Crystal, Theory, Remark, Activation energy for adatom hopping along the foot of the step [eV]
isolated Ta atom adsorbed at the B-type ledge of Pd(111) (triangular microfacet geometry), r²SCAN+rVV10, "this method missed its lab check on barriers; the adatom is metastable, as it's lower once it enters or rearranges the surface; the slab's magnetism may be an artefact", 0.379